With PBEsol, we obtain for a neutral Al-on-P antisite in monoclinic In2Al2N3P in Cm (32-atom simulation cell, with respect to the elemental phases) an energy of formation of 3.95 eV.